Simulation summary

triclinic Y6RuCl10 (P-1, No. 2) by r²SCAN+rVV10 -> magnetic moment per atom 0.00 Bohr magnetons per atom
orthorhombic Th2Fe2In (Cmmm, No. 65) by DFT-r2SCAN -> magnetic moment per atom 0.00 Bohr magnetons per atom
tetragonal Y5Pt2Au (I4/mcm, No. 140) by DFT-r2SCAN -> magnetic moment per atom 0.10 Bohr magnetons per atom
triclinic RbKFeBr4 (P-1, No. 2) by r²SCAN+U+rVV10 -> magnetic moment per atom 0.00 Bohr magnetons per atom
hexagonal YCo3Al2 (P6/mmm, No. 191) by DFT-r2SCAN -> magnetic moment per atom 0.00 Bohr magnetons per atom
Y4ScIn (P21/m) by DFT-r2SCAN -> magnetic moment per atom 0.25 Bohr magnetons per atom
monoclinic Cr2VS4 (Cm, No. 8) by DFT-r2SCAN -> magnetic moment per atom 0.00 Bohr magnetons per atom
tetragonal YMn2Si2 (I4/mmm, No. 139) by DFT-r2SCAN -> magnetic moment per atom 0.00 Bohr magnetons per atom
cubic CuHgCr4S8 (F-43m, No. 216) by DFT-r2SCAN -> magnetic moment per atom 0.79 Bohr magnetons per atom
Sr2CePuO6 (P21/c) by r²SCAN+U -> magnetic moment per atom 0.40 Bohr magnetons per atom
Cs2GdScSe4 (P-3m1) by r²SCAN+rVV10 -> magnetic moment per atom 0.00 Bohr magnetons per atom
tetragonal Cs2PuBr4 (I4/mmm, No. 139) by r²SCAN+U -> magnetic moment per atom 0.86 Bohr magnetons per atom
monoclinic Cs4UCl7 (C2/m, No. 12) by r²SCAN+U -> magnetic moment per atom 0.25 Bohr magnetons per atom
Na3Mn2ZrTe6 (C2/m) by r²SCAN+rVV10 -> magnetic moment per atom 0.75 Bohr magnetons per atom
monoclinic NiV2Se4 (C2/m, No. 12) by DFT-r2SCAN -> magnetic moment per atom 0.00 Bohr magnetons per atom
tetragonal HfTi2Ga2 (P4/mbm, No. 127) by DFT-r2SCAN -> magnetic moment per atom 0.00 Bohr magnetons per atom
monoclinic C12H8CuN8NiO4 (C2/c, No. 15) by r²SCAN+rVV10 -> magnetic moment per atom 0.09 Bohr magnetons per atom
orthorhombic CrNiPt2 (Pmmm, No. 47) by DFT-r2SCAN -> magnetic moment per atom 0.00 Bohr magnetons per atom
SrRhTeO6 (P-31c) by DFT-r2SCAN -> magnetic moment per atom 0.11 Bohr magnetons per atom
Sr2MgIr2 (Immm) by DFT-r2SCAN -> magnetic moment per atom 0.13 Bohr magnetons per atom
rhombohedral CdCoF6 (R-3, No. 148) by r²SCAN+U -> magnetic moment per atom 0.00 Bohr magnetons per atom
trigonal KNaNpCl6 (P-31c, No. 163) by r²SCAN+rVV10 -> magnetic moment per atom 0.33 Bohr magnetons per atom
monoclinic Sc4RuSb (P21/m, No. 11) by DFT-r2SCAN -> magnetic moment per atom 0.00 Bohr magnetons per atom
monoclinic La2AlVO6 (P21/c, No. 14) by r²SCAN+U -> magnetic moment per atom 0.00 Bohr magnetons per atom